DFT results

r2SCAN+rVV10 run on calcium hafnium tin nitride Ca2HfSnN4 in C2/m, no. 12 finished: mean atomic volume = 13.0 A^3/atom
r²SCAN run on hafnium aluminum carbide HfAl4C4 in P-3m1, no. 164 finished: mean atomic volume = 11.7 A^3/atom
GGA-PBEsol run on Zr5Ir3B in P63/mcm finished: mean atomic volume = 17.2 A^3/atom
r2SCAN+rVV10 run on lanthanum thorium gallium arsenide LaTh4GaAs4 in I4/m, no. 87 finished: mean atomic volume = 27.7 A^3/atom
r²SCAN run on Na2AgPS4 in P21, no. 4 finished: mean atomic volume = 22.9 A^3/atom
r2SCAN+rVV10 run on Mg6Nb2Cd in P4/nmm, no spin finished: mean atomic volume = 21.1 A^3/atom
r²SCAN run on palladium gallium oxide Pd5Ga2O8 in C2/m, no. 12 finished: mean atomic volume = 12.4 A^3/atom
GGA-PBEsol run on sodium platinum iridium oxide NaPtIr2O6 in Cmmm, no. 65 finished: mean atomic volume = 11.5 A^3/atom
rev-vdW-DF2 run on gallium tin selenide GaSnSe in P-3m1, no. 164 finished: mean atomic volume = 26.5 A^3/atom
r2SCAN+rVV10 run on CrVO2(OH)2 in Pm finished: mean atomic volume = 8.8 A^3/atom
r²SCAN run on Hf2PbC (hafnium lead carbide) in R-3m, no. 166 finished: mean atomic volume = 18.1 A^3/atom
r2SCAN+rVV10 run on SiSF8 in P21/m, no. 11 finished: mean atomic volume = 13.2 A^3/atom